Computed values

r2SCAN+SOC gives a neutral N interstitial in TiHf5C5N [P2/m] (24-atom cell) a density of states within about 0.4 eV of the Fermi level of 0.203 states/eV per atom.
PBEsol+U gives Y_U in USi3 [No. 221] (substitution level 1/8) a density of states within about 0.4 eV of the Fermi level of 0.803 states/eV per atom.
r²SCAN predicts that Sb substituting for Sn (site 3 of 5) in Sn5Ge9 [Imm2] (1 in 10) has a density of states within about 0.4 eV of the Fermi level of 0.173 states/eV per atom.
HSE12 gives v_Ba^{×} (5-fold site) in Ba4Ag2Ga [No. 166] (28-site supercell) a density of states within about 0.4 eV of the Fermi level of 0.643 states/eV per atom.
GGA-PBEsol predicts that Ta_V (next to 8 Mo and 6 V) in VMo [No. 59] (doped with 25% tantalum) has a density of states within about 0.4 eV of the Fermi level of 0.819 states/eV per atom.
rev-vdW-DF2 predicts that Si_Ge (site 1 of 3) in Ti3Nb3Ge4 [No. 5] (substitution level 1/12) has a density of states within about 0.4 eV of the Fermi level of 0.468 states/eV per atom.
optB88-vdW predicts that W_Cr in CaCrNiAs2 [No. 119] (substitution level 1/5) has a density of states within about 0.4 eV of the Fermi level of 0.584 states/eV per atom, a spin polarisation near the Fermi level of 22.81 %, a net spin moment of the cell of 9.398 μB and a largest spin moment on one atom of 2.424 μB.
GGA-PBEsol predicts that H_i^{×} in xieite (FeCr2O4) (42-site supercell) has a density of states within about 0.4 eV of the Fermi level of 0.462 states/eV per atom, a spin polarisation near the Fermi level of -0.43 %, a net spin moment of the cell of 0.360 μB and a largest spin moment on one atom of 3.301 μB.
GGA-PBEsol gives Rh3In2S2 [R-3m] a density of states within about 0.4 eV of the Fermi level of 0.437 states/eV per atom, a shear modulus (Hill average) of 56.41 GPa, a Young's modulus (Hill average) of 145.7 GPa, an elastic constant C11 of 218.1 GPa, an elastic constant C12 of 82.80 GPa and an elastic constant C13 of 67.92 GPa.
r²SCAN gives Pd_Bi^{×} in Pd3Bi2S2 [No. 199] (28-site supercell) a density of states within about 0.4 eV of the Fermi level of 0.305 states/eV per atom.
r²SCAN gives Ti2MoBi [No. 123] a density of states within about 0.4 eV of the Fermi level of 0.676 states/eV per atom.
optPBE-vdW predicts that v_W^{×} (site 2 of 3) in HfW3N2 [No. 99] (24-site supercell) has a density of states within about 0.4 eV of the Fermi level of 0.449 states/eV per atom.
r2SCAN+rVV10 predicts that Ni_Pd (next to 12 Cu) in Pd3Cu7 [No. 2] (substitution level 1/9) has a density of states within about 0.4 eV of the Fermi level of 0.391 states/eV per atom.
r²SCAN gives Ga_Fe in L10 FePt (substitution level 1/16) a density of states within about 0.4 eV of the Fermi level of 0.582 states/eV per atom, a spin polarisation near the Fermi level of -54.52 % and a largest spin moment on one atom of 3.325 μB.
rev-vdW-DF2 predicts that Mn_Nb (site 2 of 2) in NbSe2 [No. 194] (substitution level 1/12) has a density of states within about 0.4 eV of the Fermi level of 0.538 states/eV per atom, a spin polarisation near the Fermi level of -10.75 %, a net spin moment of the cell of 0.750 μB and a largest spin moment on one atom of 1.360 μB.
r2SCAN+rVV10 gives ordered Ta0.25Nb0.75Mo [No. 47] a density of states within about 0.4 eV of the Fermi level of 0.682 states/eV per atom.